PBEsol gives Zn2SiO4-III (sheared by +1.5% between the [001] and [010] axes) an energy relative to the unstrained cell of 0.356 meV/atom and a shear stress of 0.606 GPa.

HSE06 gives In4Sn (C2/m) ((001) in-plane biaxial strain of -1.5%) (remark: doubtful) an energy relative to the unstrained cell of 4.168 meV/atom.

PET-OMAD-S (machine-learned potential) gives cubic CdS (F-43m) (-2% [001] uniaxial strain) an energy relative to the unstrained cell of 0.732 meV/atom and a uniaxial stress, positive in tension of -0.471 GPa.

PET-OMAD-S (machine-learned potential) predicts that LiCuGa2Se4 (I-42m) (+1% uniaxial strain along [100]) has an energy relative to the unstrained cell of 0.284 meV/atom and a uniaxial stress, positive in tension of 0.413 GPa.

Stillinger-Weber (force field) gives cubic CdTe (uniaxial [001] strain of +3%, laterally clamped) an energy relative to the unstrained cell of 4.192 meV/atom and a uniaxial stress, positive in tension of 1.284 GPa.

PET-OMAD-S (machine-learned potential) predicts that rutile-type IrO2 ((110) in-plane biaxial strain of -1.2%) has an energy relative to the unstrained cell of 6.916 meV/atom and a mean in-plane stress, positive in tension of -9.001 GPa.

PBEsol gives Al2PAs (P-4m2) (-3% biaxial strain in the (110) plane, other dimensions held) an energy relative to the unstrained cell of 23.14 meV/atom and a mean in-plane stress, positive in tension of -6.046 GPa.

r2SCAN gives SrLaAsS (R3m) (sheared by +1.8% between the [11-20] and [0001] axes) an energy relative to the unstrained cell of 1.241 meV/atom and a shear stress of 0.760 GPa.